Calculated properties

crystal & symmetry & expt. & method & heat of formation [eV/atom] \\
\hline
CaSiN & P4/nmm & - & r2SCAN meta-GGA & -0.94 \\
K$_{2}$HgTe$_{2}$ & Ibam & - & r²SCAN+rVV10 & -0.88 \\
TlLa$_{2}$CuTe$_{4}$ & Cmcm & - & r²SCAN+rVV10 & -1.24 \\
Ta3Ge & I-4 & - & r2SCAN meta-GGA & -0.31 \\
SrYS$_{2}$ & P4/nmm & - & DFT (PBE) & -2.04 \\
K3Ag3As2 & R-3m & - & r2SCAN meta-GGA & -0.45 \\
LaMgAsI$_{2}$ & P3m1 & - & r²SCAN+rVV10 & -1.40 \\
AuCl (gold monochloride) & Cmme & AuCl (I41/amd): formation enthalpy = -34.7 kJ/mol (298.15 K) & r2SCAN meta-GGA & -0.31 \\
α-lithium gallium oxide & R$\bar{3}$m & - & r2SCAN meta-GGA & -2.18 \\
C14 CaMg$_{2}$ & - & formation enthalpy = -40.2 kJ/mol (Laves phase, 298 K, Sn solution calorimetry) & r2SCAN meta-GGA & -0.13 \\
Ba$_{2}$PbNbO$_{6}$ & Fm$\bar{3}$m & - & r2SCAN meta-GGA & -2.60 \\
CaMn$_{5}$As$_{4}$ & C2/m & - & r2SCAN meta-GGA & -0.64 \\
Li$_{2}$PdTl & F$\bar{4}$3m & - & r2SCAN meta-GGA & -0.39 \\
MgPd$_{6}$SnB & P4/nmm & - & r2SCAN meta-GGA & -0.53 \\
KBaTeBr & P3m1 & - & vdW-DF-cx & -1.71 \\
RbY(SeO$_{3}$)$_{2}$ & Pnma & - & r2SCAN meta-GGA & -1.94 \\
RbSbS2 & C2/c & - & r2SCAN meta-GGA & -0.86 \\
DyWB$_{4}$ & Pbam & - & r2SCAN meta-GGA & -0.66 \\
Tl$_{4}$BaV$_{2}$O$_{8}$ & I4$_{1}$/a & - & r²SCAN+rVV10 & -2.09 \\
ScMoGeH & I4/mmm & - & DFT (PBEsol) & -0.52 \\
KPtC$_{6}$Sb$_{2}$ & P3m1 & - & r2SCAN meta-GGA & -0.17 \\
MgHfH$_{4}$ & P4/mmm & - & r2SCAN meta-GGA & -0.37 \\
Nb$_{5}$W & P4/mmm & - & r2SCAN meta-GGA & -0.01 \\
LiTiO$_{2}$ & I4$_{1}$/amd & - & r2SCAN meta-GGA & -2.87 \\